Calculated properties

[DFT (r2SCAN)] Hf4TiCu (P4/mmm): enthalpy of formation = -0.02 eV atom⁻¹
[r²SCAN+rVV10] CuInGa4Te8 (P-42m): abs(CQ) for In = 16.2 MHz, highest In NQR frequency = 2.69 MHz, EFG Vzz (Ga) = -3.67 ×10²¹ V/m², electric field gradient asymmetry η at the gallium nucleus = 0.69, abs(CQ) for Ga = 15.2 MHz, highest Ga NQR frequency = 8.16 MHz
[DFT (r2SCAN)] NbCoSi (Pnma) (remark: metallic, and in good metals electrons carry most of the heat): electronic thermal conductivity κe at 300 K estimated using the Wiedemann-Franz law = 15 W/m-K, bulk/shear modulus ratio = 1.67, longitudinal sound velocity vL = 7.49 km s⁻¹, transverse elastic wave velocity vt = 4.32 km s⁻¹, average sound velocity = 4.80 km s⁻¹, characteristic Debye temperature Θ = 604 K, κph,min = 1.6 W/m-K
[DFT (r2SCAN)] Ba3Pd4Ga4 (I-43m): intensity reflection coefficient at 450 nm = 46 %, intensity reflection coefficient at 550 nm = 41 %, intensity reflection coefficient at 633 nm = 52 %, intensity reflection coefficient at 650 nm = 55 %